Computed values

(100) monoclinic FeSbSe surface (P2₁/c), thickness t = 11.3 Å by DFT-r2SCAN -> mean distance to the nearest neighbour 2.366 Å, distance between the film's outermost nuclei 9.639 Å, shortest distance between two atoms 2.237 Å
(001) orthorhombic Nb₈Fe surface (Fmmm), thickness t = 20.5 Å by DFT-PBEsol -> mean distance to the nearest neighbour 2.701 Å, distance between the film's outermost nuclei 18.08 Å, shortest distance between two atoms 2.618 Å